Computed values

ordered LaNiAs$_{0.5}$P$_{0.5}$ (space group P$\bar{6}$m2, No. 187); GGA-PBEsol; formation energy -1.2 eV/atom
Co$_2$FeNi (space group P4mm, No. 99); HSE (remark: doubtful: it includes the strain energy of another functional's geometry); formation energy -0.1 eV/atom
Pb$_8$Sc$_3$Zr$_5$ (space group Cm, No. 8); PET-OMAD-S (machine-learned potential); formation energy -0.2 eV/atom
Cr2NiCN (space group Cmc21); SevenNet-0 (machine-learned potential); formation energy -0.2 eV/atom
Cs4Sn3PbBr12 (space group I4/m); HSE; formation energy -1.4 eV/atom
AgIrO$_6$Pd$_2$ (space group R3, No. 146); r²SCAN; formation energy -0.5 eV/atom
BaO$_5$RuSr$_2$ (space group Imm2, No. 44); SevenNet-0 (machine-learned potential); formation energy -2.2 eV/atom
C$_3$Nb$_3$Ti (space group R3m, No. 160); r²SCAN; formation energy -0.7 eV/atom
Al$_2$Ba$_{12}$Zn (space group I4/m, No. 87); r²SCAN+SOC (remark: doubtful: it includes the strain energy of another functional's geometry); formation energy -0.1 eV/atom
ordered Ga$_{0.375}$Al$_{0.625}$P$_{0.125}$As$_{0.875}$ (space group Pm, No. 6); HSE; formation energy -0.6 eV/atom
ReB2-type B$_2$Ru; r²SCAN; formation energy -0.3 eV/atom
TaV5W6 (space group Immm); r²SCAN-L (remark: doubtful: it includes the strain energy of another functional's geometry); formation energy -0.1 eV/atom
PdAu3Cu2Sn8 (space group Pm); GGA-PBEsol; formation energy -0.2 eV/atom
CrRh$_5$ (space group Cm, No. 8); GGA-PBEsol; formation energy -0.1 eV/atom
Sn4CdHg3Se8 (space group R3m); rev-vdW-DF2; formation energy -0.2 eV/atom
Bi$_2$S$_2$Te (space group R3m, No. 160); LDA (remark: doubtful: it includes the strain energy of another functional's geometry); formation energy -0.4 eV/atom